r2SCAN gives BaCd2(AsO4)2 in R-3, #148 a nearest-neighbour As–O distance of 1.66 Å, a nearest-neighbour Cd–O distance of 2.25 Å and a nearest-neighbour Ba–O distance of 2.95 Å.

r2SCAN gives Cs2ZnPb in Cmcm a nearest-neighbour Zn–Pb distance of 2.65 Å and a nearest-neighbour Cs–Zn distance of 3.87 Å.

r2SCAN gives AgGa4 in Cmcm, #63 a minimum Ga–Ga interatomic distance of 2.53 Å and a nearest-neighbour Ag–Ga distance of 2.67 Å.

r2SCAN gives NiPtP in P21/m a nearest-neighbour Ni–P distance of 2.22 Å and a nearest-neighbour Pt–P distance of 2.37 Å.

r2SCAN+U predicts that Li2MnHfO4 in I-4m2, #119 has a nearest-neighbour Hf–O distance of 2.07 Å, a nearest-neighbour Li–O distance of 2.10 Å and a nearest-neighbour Mn–O distance of 2.12 Å.

r2SCAN gives NbFeGe in P-62m, #189 a nearest-neighbour Fe–Ge distance of 2.43 Å and a nearest-neighbour Nb–Ge distance of 2.66 Å.

r2SCAN gives Na3AmV2O8 in P21/c, #14 a nearest-neighbour V–O distance of 1.67 Å, a nearest-neighbour Na–O distance of 2.29 Å and a nearest-neighbour Am–O distance of 2.33 Å.

r2SCAN predicts that Bi2Cu2HfO4Se2 in I4/mmm, #139 has a nearest-neighbour Hf–O distance of 2.25 Å, a nearest-neighbour Bi–O distance of 2.30 Å and a nearest-neighbour Cu–Se distance of 2.49 Å.

r2SCAN gives ScCoAl in Amm2, #38 a minimum Co–Co interatomic distance of 2.41 Å, a nearest-neighbour Co–Al distance of 2.48 Å, a nearest-neighbour Sc–Al distance of 2.88 Å and a nearest-neighbour Sc–Co distance of 2.90 Å.

r2SCAN gives SrAg4In4 in I4/m a nearest-neighbour Ag–In distance of 2.80 Å and a nearest-neighbour Sr–Ag distance of 3.26 Å.

r2SCAN+U gives Li2CoO3 in C2/m, #12 a nearest-neighbour Co–O distance of 1.83 Å and a nearest-neighbour Li–O distance of 2.00 Å.

r2SCAN gives GeIrO4 in Cmmm, #65 a nearest-neighbour Ge–O distance of 1.88 Å and a nearest-neighbour Ir–O distance of 1.98 Å.